CsZnP3O9 (R3)
functional: r2SCAN shifted to the HSE06 gap
refractive index at 589 nm (across c): 1.55
refractive index at 589 nm (along c): 1.54

Tl2IrBr2F4 (C2/m)
functional: HSE06
computed band gap: 1.55 eV

LuNi2Si2 (I4/mmm)
functional: r²SCAN
mean Bader charge (Lu): 1.71 e
mean Bader charge (Ni): -0.64 e
mean Bader charge (Si): -0.22 e

Y2IrPd3Ge4 (P-4m2)
functional: r²SCAN
permittivity at 633 nm (ε1): -6.6
permittivity at 633 nm (ε2): 14